Simulation summary

Within B3LYP-D4/C-PCM with no outer waters, [Mn(NH3)2(H2O)4]2+ (solvent: water) (octahedral, sextet) is found to have a d(Mn–NH3) of 2.229 Å, a shortest Mn–OH2 bond length of 2.254 Å and a longest Mn–water bond distance of 2.264 Å. aqueous [Mn(NH3)2(OH)(H2O)2]⁺ (trigonal bipyramidal, sextet) was studied in B3LYP-D4/C-PCM with no outer waters, where its d(Mn–NH3) equals 2.206 Å, its bond length R(Mn–OH) equals 1.995 Å and its Mn–O(water) bond distance equals 2.309 Å.